First-principles data

gaseous Ni(CO)3(NCMe)⁻, doublet, in loosely held pieces, anion of: (acetonitrile)tricarbonylnickel
functional: ωB97X-D3(BJ)
q_Hirshfeld(Ni): -0.20 e
Hirshfeld spin on Ni: 0.11

gaseous Ni(CO)3(PMe3)⁺, doublet, cation of: tricarbonyl(trimethylphosphine)nickel
functional: ωB97X-D3(BJ)
q_Hirshfeld(Ni): 0.07 e
stockholder (Hirshfeld) charge on each carbon monoxide ligand: 0.15 e
Hirshfeld charge on the trimethylphosphine ligand: 0.47 e
Hirshfeld spin on Ni: 0.84
Hirshfeld spin density on each carbonyl ligand: 0.02
PMe3 Hirshfeld spin population: 0.09

gaseous Ni(OH)(acac)⁺, doublet, cation of: (acetylacetonato)(hydroxo)nickel
functional: ωB97X-D3(BJ)
remark: a ground state's spin is unsure
q_Hirshfeld(Ni): 0.51 e
Hirshfeld charge on the hydroxyl group: -0.13 e
stockholder (Hirshfeld) charge of the coordinated acetylacetonate: 0.63 e
Hirshfeld spin on Ni: 1.58
sum of Hirshfeld spin populations on O and H of the hydroxo ligand: 0.32
Hirshfeld spin population on the acetylacetonato ligand: -0.89

gaseous NiCp(OH), name: (cyclopentadienyl)(hydroxo)nickel
functional: ωB97X-D3(BJ)
q_Hirshfeld(Ni): 0.31 e
cyclopentadienyl Hirshfeld charge q(Cp): -0.05 e
Hirshfeld charge on the hydroxyl group: -0.27 e
Hirshfeld spin on Ni: 1.49
Hirshfeld spin on Cp: 0.31
sum of Hirshfeld spin populations on O and H of the hydroxo ligand: 0.21